Computed values

LDA predicts that the neutral point defect O_{i} in NbWS4 in P-6m2 (24-atom supercell) has an electronic DOS in a window of about ±0.4 eV centered on the Fermi energy of 0.295 states/eV per atom.
PBEsol predicts that YVAl6 in I4mm has a volume per atom of 17 Å3/atom.
PBE+D3(BJ) predicts that MgGeO3 in C2/m (remark: doubtful: it includes the strain energy of another functional's geometry) has a heat of formation of -2.2 eV/atom. In the lab, MgGeO3 (phase not stated) shows a formation enthalpy of -1208.3 kJ/mol (298 K).
PBEsol gives a (10-10)-oriented film of Ag (roughly 7 Å in thickness, outermost Ag sites occupied by Au) an average nearest-neighbor distance of 2.820 angstrom, a z_max − z_min of the atomic positions of 6.185 angstrom and a substituent–host NN distance in the slab of 2.798 angstrom.
r2SCAN predicts that the (110) surface of VWGe2Si2 in P4/mmm (6.8 Å film) has an electron work function of 4.3 eV.
PBE predicts that Sc3In2N5 in C2/m (remark: doubtful) has a mh* (harmonic average over directions) of 0.780 m₀.
PBEsol+D3 gives the (11-20) surface of GaAlSb2 in R3m (13.2 Å film) (remark: doubtful: it includes the strain energy of another functional's geometry) a surface energy per unit area of 0.8 J/m2.
PBE0@PBE gives cristobalite-type BAsO4 a calculated bandgap of 7.3 eV.